Calculated properties

crystal	space group	system	method	remark	result
CaNb2Ir2	I4/mmm	Ta substituting for Nb, 1 in 10	DFT-PBEsol	-	N(E) within ~0.4 eV of E_F 0.524 states/eV per atom
InPS2Se2	P1	Cl substituting for S (site 1 of 2), 1 in 12	DD-RSH-CAM	-	calculated widest DOS gap near the Fermi level E_F 2.024 eV; calculated energy gap between occupied and unoccupied states 2.024 eV; total spin moment m_s of the cell 1 μB; highest spin moment of any atom 0.250 μB
Ni2Ge3O8	C2/m, monoclinic	(1 1 0) surface, t_film = 9.8 Å	CHGNet 0.3.0 (machine-learned potential)	-	surface energy γ 0.85 J/m2
HgZn5S6 (mercury zinc sulfide)	P3m1, trigonal	Bi(S) (site 5 of 6), 1 out of 24	BEEF-vdW	doubtful: the moment doesn't fit the electron count, so bands are partly filled on this k-mesh	calculated energy gap between occupied and unoccupied states 0.000 eV
Sc2TiZn6	P6/mmm	(10-10) surface, 6.4 Å film	DFT (r2SCAN)	-	surface energy γ 1.62 J/m2
AgPbBr3 (silver lead bromide)	Pm, monoclinic	V(Pb)^{0}, 35-atom simulation cell	r²SCAN+rVV10	doubtful	total spin moment m_s of the cell 2 μB
CaPdBi	Pnma	(100) surface, 3.7 Å film	DFT-PBEsol	-	surface energy γ 0.84 J/m2
CeRhPb	P-62m	-	hybrid DFT (HSE06)	-	net spin moment 0.33 μ_B/atom
V3CrSe8 (vanadium chromium selenide)	R-3m, rhombohedral	atomically thin sheet, 2-layer	hybrid DFT (HSE06)	-	calculated bandgap energy 0.00 eV
MgCuP (magnesium copper phosphide)	F-43m, cubic	(1 1 0) surface, t_film = 10.2 Å	N12-SX	-	valence band maximum below the vacuum level 4.00 eV
CuSnSb2 (copper tin antimonide)	I-42d, tetragonal	(1 1 0) surface, t_film = 4.3 Å	hybrid DFT (HSE06)	doubtful: it includes the strain energy of another functional's geometry	surface energy γ 0.43 J/m2
Hf2ZrCoCu2Al3	Amm2, orthorhombic	-	HSE12s	-	N(E) within ~0.2 eV of E_F 0.535 states/eV per atom
Ca-Y-Rh-Ga compound CaYRhGa	Amm2, orthorhombic	(0 1 0) surface, t_film = 4.0 Å	hybrid DFT (HSE06)	-	N(E) within ~0.2 eV of E_F 0.580 states/eV per atom
Sc-Ru-Pd-Ga compound Sc4Ru2PdGa	R-3m, rhombohedral	(11-20) surface, t_film = 4.5 Å	PET-OMAD-S (machine-learned potential)	-	surface energy γ 1.41 J/m2
YSc2O4	Cmcm	N substituting for O (next to 2 Sc and 2 Y), 1 in 24	MACE-MPA-0 (machine-learned potential)	-	substitution energy 2.39 eV
Ba3Hf2ZrO9 (barium hafnium zirconium oxide)	P-3m1, trigonal	V(Ba)^{0} (site 2 of 2), 45-atom simulation cell	DFT-PBEsol	-	total spin moment m_s of the cell 1.993 μB; highest spin moment of any atom 0.100 μB
Sc4InBiN2 (scandium indium bismuth nitride)	P-6m2, hexagonal	(11-20) surface, t_film = 8.2 Å	DFT-PBEsol	-	work function φ 3.43 eV
Fe-Al compound Fe3Al	P63/mmc, hexagonal	(10-11) surface, t_film = 9.0 Å	BLYP	-	N(E) within ~0.2 eV of E_F 0.904 states/eV per atom; spin polarization near the Fermi level -47.59 %; highest spin moment of any atom 2.542 μB
Au-Ag compound AuAg3	Cmcm, orthorhombic	(1 1 0) surface, t_film = 9.9 Å	hybrid DFT (HSE06)	doubtful: it includes the strain energy of another functional's geometry	surface energy γ 1.01 J/m2
TaW2B4 (tantalum tungsten boride)	Immm, orthorhombic	(0 1 0) surface, t_film = 8.0 Å	rev-vdW-DF2	doubtful: it includes the strain energy of another functional's geometry	surface energy γ 3.74 J/m2
Mo2TaNb3Al2C6	Pm	-	PET-MAD-S 1.6 (machine-learned potential)	-	maximum zone-centre vibrational frequency of the computational cell 746.5 cm⁻¹; ΔE_mix vs. R3m MoNb2AlC3 and R3m MoTa2AlC3 -2.416 meV atom⁻¹
Li2PtH6 (lithium platinum hydride)	Fm-3m, cubic	Fe(Pt), 1 out of 8	hybrid DFT (HSE06)	doubtful	calculated widest DOS gap near the Fermi level E_F 3.378 eV
Pd-Sn-Pb compound Pd9SnPb2	P-3m1, trigonal	-	AM05	-	N(E) within ~0.4 eV of E_F 0.463 states/eV per atom; ΔE_mix vs. Pm-3m Pd3Sn and Pm-3m Pd3Pb 1.850 meV atom⁻¹
In2AlAs3 (indium aluminum arsenide)	P1, triclinic	Ge(In) (site 1 of 4), 1 out of 12	DFT-PBEsol	-	substitution energy 0.97 eV